Calculated properties

* Ta2O5 in non-crystalline form, reaction Ta-O + H2O → Ta-OH + H-O of one molecule with one Ta-O bond, lowest found in a search over such bonds: PBE0-D3(BJ) on r2SCAN+rVV10 geometries (remark: the same calculation in r2SCAN+rVV10 missed its lab check on reaction energies; a learned potential made the glass; the search is unsure in glasses with a metal; the attacked bond doesn't fully break) reaction energy (from the free gas and the empty glass, negative if favourable) -1.18 eV